compound  symmetry  theory  result  experiment
α-ZrNI  Pmmn, #59  r2SCAN+D4 with independent particles and r2SCAN+D4's gap  electronic permittivity by independent particles 6.27; spread of the onset of absorption between polarisations 1.47 eV  -
HgI4  P-4m2  r2SCAN+rVV10  formation energy -0.1 eV per atom  -
cubic BaSnO3  -  r²SCAN  bulk modulus 159 GPa  bulk modulus = 145.87 GPa (ceramic, 298 K, 95% dense, derived from measured E and G)
orthorhombic MgNpO4  Cmmm, #65  r²SCAN  volume 12 Å³ per atom  -